Calculated properties

formula & space group & functional & compression modulus [GPa] \\
\hline
Ta5Au6C4 & P-3m1 & DFT (r2SCAN) & 211 \\
NdPmF6 & P321 & DFT (r2SCAN) & 127 \\
Hf₄Sc₅N₆ & R3̄m & DFT (r2SCAN) & 178 \\
Ni₂Gd₂O₇ & Fd3̄m & DFT (r2SCAN) & 201 \\